Crystal; Symmetry; System; Theory; Remark; net spin moment [μ_B/atom]
CoNiAl2; Imm2; -; PBEsol; -; 0.09
FeSbO4 (iron(III) antimonate); #22; +0.8% biaxial strain in the (100) plane; PBE; -; 0.00
CrMn3O8; P63mc; -; r2SCAN; -; 0.92
Li2FeTe2; #115; -; rSCAN; not the ground state; 0.80
MnFe2Co; P2/m; +2% biaxial strain in the (001) plane, other dimensions held; r2SCAN; -; 2.63
CoCuAl2; #123; +3% uniaxial strain along [001]; LAK; -; 0.15
V10ZnSn7; P-31m; -; PBE; -; 0.27
corundum vanadium trioxide; -; -2.4% uniaxial strain along [0001]; PBEsol; -; 0.43
NiAlF5; #12; -1.6% biaxial strain in the (001) plane; r2SCAN; -; 0.00
BaSrRuO4; #107; -; PBEsol; -; 0.07
MnVAs2Br2; Pm; at 1.5 GPa; r2SCAN; -; 0.69
HfTi2VO8; #6; +1.6% uniaxial strain along [100]; r2SCAN+D3(BJ)-ATM; -; 0.08